Computed values

CuSbSnS4 [Imma], neutral H interstitial, 28-atom cell, from the pure elements | PET-OMat-S (machine-learned potential) | energy of formation 0.36 eV
PbSn$_{4}$Te$_{5}$ [No. 12], neutral Pb self-interstitial, 30-atom simulation cell, with respect to the elemental phases | DFT-LDA (remark: doubtful: it includes the strain energy of another functional's geometry) | energy of formation 1.18 eV
HfZrPtS$_{6}$ [No. 156], neutral S vacancy defect (site 6 of 6), 36-atom simulation cell, with respect to the elemental phases | r2SCAN+rVV10 (remark: doubtful: it includes the strain energy of another functional's geometry) | energy of formation 4.09 eV
Pb5STe4 [C2/m], neutral Cu interstitial, 30-atom cell, from the pure elements | MACE-MPA-0 (machine-learned potential) | energy of formation 0.47 eV